| Formula | Symmetry | System | Functional | Remark | Result |
|---|---|---|---|---|---|
| SrAgI6 | P-1 | - | PET-OMAD-S (machine-learned potential) | - | formation energy -0.8 eV/atom |
| ordered Mg0.5Cd0.5Se0.75S0.25 | P1 | - | r2SCAN | - | mean electronic relative permittivity 5.312; long-wavelength refractive index (mean over directions) 2.305 |
| AgIn3P2Se2 | P-4m2 | - | MACE-MPA-0 (machine-learned potential) | - | bulk modulus 51 GPa |
| lead diselenide (PbSe2) | Fd-3m | - | r2SCAN | - | density 6.814 g/cm³; mean distance to the nearest neighbour 2.829 Å; lattice constant a 11.25 Å; mean distance from Se to its 3 nearest neighbours 2.829 Å |
| HfRhPtMg | I-4m2 | - | PBEsol | - | formation energy -0.9 eV/atom |
| ordered Pb2CdS1.5Se1.5 | C2/m | +2.25% uniaxial strain along [010] | PET-OMat-S (machine-learned potential) | - | lowest optical phonon at the zone centre (negative if imaginary) -43.05 cm⁻¹ |
| ordered LaIn0.5Al0.5 | P4/mmm | - | PET-MAD-S 1.6 (machine-learned potential) | doubtful: it relaxed to a cell whose proportions differ from the given one's by over 8%; without LO-TO splitting | highest zone-center phonon frequency 181 cm-1 |
| barium carbonate (BaCO3) | R3m | +0.5% biaxial strain in the (0001) plane | rev-vdW-DF2 | - | calculated band gap 4.6 eV |
| magnesium hexafluorostannate (MgSnF6) | Fm-3m | - | PBEsol+D3(BJ)-ATM | - | shear modulus (Hill average) 38.42 GPa; Young's modulus (Hill average) 99.15 GPa; elastic constant C11 195.2 GPa; elastic constant C12 20.62 GPa; elastic constant C44 20.54 GPa |
| SrAgSn | P63/mmc | - | PBEsol | without LO-TO splitting | highest zone-center phonon frequency 151 cm-1 |
| LaTaO4 | I41/a | +2.4% biaxial strain in the (001) plane | PBEsol | - | energy relative to the unstrained cell 12.02 meV/atom; mean in-plane stress, positive in tension 5.549 GPa |
| ScHf2Rh3 | P4/mmm | - | r2SCAN | - | resistivity times mean free path, ρλ (along c) 7.465 10⁻¹⁶ Ω m² |
| ScPtLi2 | P4/mmm | at 10 GPa | MACE-MPA-0 (machine-learned potential) | - | lowest optical phonon at the zone centre (negative if imaginary) 95.17 cm⁻¹ |
| HfNbN2 | P-6m2 | 1 + 1 superlattice | r2SCAN | - | resistivity times mean free path, ρλ (along c) 8.705 10⁻¹⁶ Ω m² |
| Nb2MoRu | Fm-3m | - | r2SCAN+rVV10+SOC | - | density of states within about 0.2 eV of the Fermi level 0.445 states/eV per atom; mean Fermi velocity 4.184 10⁵ m/s |
| tellurium disulfide (TeS2) | C2 | - | HSE06+D3 | - | calculated band gap 2.2 eV |
| Sc2S2O6ClF | Pm | - | SevenNet-l3i5+D3(BJ) (machine-learned potential) | without LO-TO splitting | highest zone-center phonon frequency 959 cm-1 |
| NaLiSrBr4 | Cm | at 4 GPa | HSE06 | - | lowest optical phonon at the zone centre (negative if imaginary) 40.99 cm⁻¹ |
| alpha-copper(I) gallium oxide | - | +1.6% uniaxial strain along [0001] | r2SCAN | - | mean transverse strain -0.450 % |
| ordered RbLaS0.5Se1.5 | P3m1 | - | G0W0+BSE | doubtful | binding energy of the lowest direct exciton 0.522 eV; energy of the lowest bright exciton 3.403 eV; refractive index at 589 nm with excitons 2.363 |
| AgCu8 | I4/mmm | +2.4% biaxial strain in the (001) plane | PBEsol | doubtful: the k-mesh, or the interpolation on it, may be too coarse | density of states within about 0.2 eV of the Fermi level 0.298 states/eV per atom |
| TiMoCN | I-4m2 | - | HSE06 | - | calculated band gap 0.0 eV |
| Al2PAs | P3m1 | - | PBEsol | - | volume 22 Å³/atom |
| ZnBiI | Cmcm | - | PBEsol | doubtful: it includes the strain energy of another functional's geometry | formation energy -0.3 eV/atom |